Calculations on the reaction Al(CH3)2* + CuI* → Al(CH3)2I* + Cu* on Al-terminated θ-CuAl2(001) with RPBE//rev-vdW-DF2 yield a reaction barrier referenced to the separately adsorbed reactants of 0.75 eV.
Calculations on thermal-mode ALD of Mo3Si, step 1 MoO2Cl2, step 2 Si2H6, on the Si-terminated Mo3Si(110) growth surface (doses: 10 Pa for 2 s then 100 Pa for 10 s, with 5 s purges) with a mean-field microkinetic model on optB88-vdW//rev-vdW-DF2 (worse than guessing on published processes) (remark: this model missed its lab check; some by-products' volatility is assumed; saturation is unsure, as dense layers rebuild the surface; no growth of Mo3Si, with solid SiO2 favoured; that may be false, as this functional puts deposition too far uphill; not yet steady) yield a net Mo growth per cycle at 100 °C of 0.0095 atoms/nm² and a net Si growth per cycle at 100 °C of 0.019 atoms/nm².
With DFT-r2SCAN, we obtain for Ge on Se's site in zinc-blende ZnSe (F-43m) (remark: this charge state isn't settled) a Bader charge of the Ge atom in charge state +1 of -0.07 e and a Bader charge of the Ge atom in charge state 0 of -0.32 e.
Calculations on the (21-34) TB in hcp-Re with PBEsol + spin-orbit coupling + Landauer transport (remark: the same calculation in r2SCAN missed its lab check) yield an area-normalized resistance of 1.49 fΩ m², a mean electron reflectance of 59.5 % and a Landauer–Büttiker conductance per unit area of 0.3998 ×10¹⁵ S/m².
With ωB97M-V//ωB97X-D3(BJ), we obtain for the gas-phase DEA reaction VI3 + e⁻ → VI2 + I⁻ (remark: not checked against measurements) a thermodynamic energy threshold E_thr at 0 K of -1.11 eV.
Calculations on TiHCl* dissociation to TiCl* + H* on the TiN(100) surface exposing both N and Ti with optB88-vdW//rev-vdW-DF2 (remark: this method puts whole depositions too far uphill) yield a ΔrE for separately adsorbed species of 1.33 eV.
Calculations on a Ga atom (bonded to 4 O; 3.02 Å from the defect) at interstitial H (charge -1; as a hydroxyl; nearest metals Ga at 2.5 Å, Ga at 2.5 Å, Zn at 2.5 Å, Zn at 2.6 Å and Zn at 2.8 Å) in amorphous gallium zinc oxide with an atomic Ga:Zn ratio of 1:1 with LAK on r2SCAN geometries (remark: such values missed their lab check; a learned potential made the glass; metals trap two of the electrons, and in HSE06 such forms are almost never as stable as charge +1) yield a C_Q(⁷¹Ga) of -7.3 MHz.
With ωB97M-V//ωB97X-D3(BJ), we obtain for the gas-phase dissociation IrMeCl3 → IrCl3 + CH3 (remark: not checked against measurements) a 0 K bond dissociation energy of 2.24 eV.
With transition-state theory on rev-vdW-DF2//r2SCAN+rVV10, we obtain for the reaction O-H* + Hf(NMe2)4 → O-Hf(NMe2)3* + HNMe2 (Hf(NMe2)4 = tetrakis(dimethylamido)hafnium) at a full inhibitor layer of (dimethylamino)trimethylsilane (bound by SiMe3(NMe2) + H* → SiC3H9* + C2H7N; 2.5 per nm²), less one molecule per cell, on disordered RuO2 layer on Ru(0001), with 3.8 OH per nm² (a model of ruthenium's native oxide) (1.57 nm² cell, gas at 10 Pa) (remark: not checked against measurements; from a constrained structure, not a true saddle; its electronic state is in doubt; one patch of a glass that a learned potential made; the top may be a constrained point on the way into the layer; with estimated vibrations) an Arrhenius activation energy for reaction from the adsorbed state (250 °C) of 0.59 eV, a log10 of the surface reaction rate constant relative to the adsorbed state, k in s⁻¹, T = 250 °C of 6.3, a log10(k_−1/s⁻¹) for the reverse step at 250 °C of -3.3 and a log10 γ (γ = reaction probability per collision) at 250 °C of -5.7.
Calculations on CH3F adsorbed on bare RuAl(110) (coverage 1.00 per nm², intact) with rev-vdW-DF2 (remark: the same calculation in r2SCAN+rVV10 missed its lab check) yield an energy of adsorption, negative when adsorption is favorable of -0.28 eV.
With PBEsol + Boltzmann transport with a constant mean free path, we obtain for Cu2Al3 (P-3m1) (r2SCAN structure) (remark: not checked against measurements) a three-axis average of the transverse orbital MR at a field-mean free path product of 100 T nm of 1.1 %, a three-axis average of the transverse orbital MR at a field-mean free path product of 1000 T nm of 31 %, a relative resistivity change from orbital motion in a longitudinal magnetic field, averaged over three axes at Bℓ = 100 T nm of 0.58 % and a relative resistivity change from orbital motion in a longitudinal magnetic field, averaged over three axes at Bℓ = 1000 T nm of 17 %.
With scalar-relativistic r2SCAN, we obtain for an isolated Cd⁰–W⁰ atom pair (lowest electronic state found, positive if the W end is positive) a net electric dipole at a pair distance of 1.5 Å of 2.70 D, a net electric dipole at a pair distance of 1.6 Å of 2.36 D, a net electric dipole at a pair distance of 1.8 Å of 0.20 D, a net electric dipole at a pair distance of 2 Å of 0.42 D, a net electric dipole at a pair distance of 2.2 Å of 0.47 D and a net electric dipole at a pair distance of 2.4 Å of 0.41 D.
Calculations on a shorted capacitor of polar (Pca21) Hf0.5Zr0.5O2 (001) between W(110) electrodes (8 cation planes thick, ordered alloy, bcc W strained to fit the film, abrupt single-domain model, polarization counted from cubic fluorite, with 1/6 O added for each outermost cation at its top interface, polarized away from the top interface) with r2SCAN+rVV10 (remark: not checked against measurements) yield an out-of-plane zero-field polarization of the structure at the film center, relative to cubic fluorite of 58.9 μC/cm2, a dielectric displacement at the film centre of 59.7 μC/cm2, an out-of-plane strain at the film centre with respect to bulk constrained to the same in-plane lattice of -0.2 % and a bulk ⟨Δz⟩ (mean out-of-plane polar cation–anion offset) of 0.29 angstrom.
Calculations on the reaction Ta(NMe2)5 → Ta(NMe2)4* + NMe2* (Ta(NMe2)5 = pentakis(dimethylamido)tantalum) on clean molybdenum (110) surface (1.12 nm² cell) with rev-vdW-DF2//r2SCAN+rVV10 (remark: r2SCAN+rVV10 missed its lab check on barriers; the saddle covers only part of the step) yield a transition-state energy relative to the separated reactants of -0.88 eV.
Calculations on the gas-phase ion-pair formation e⁻ + HfCpH2 → HfH2⁺ + Cp⁻ + e⁻ with ωB97M-V//ωB97X-D3(BJ) (remark: not checked against measurements) yield a thermodynamic energy threshold E_thr at 0 K of 10.04 eV.
With r2SCAN+rVV10 with HSE06 band edges, we obtain for Zr on Mo's site in 2H-MoS2 (P63/mmc) (in the growth that favours it most, with chemical potentials relative to the elements of -2.75 eV for Zr and -0.32 eV for Mo) (remark: the defect may not keep this charge in a larger cell; not checked against measurements) a formation energy at the VBM for charge state +1 of 2.33 eV.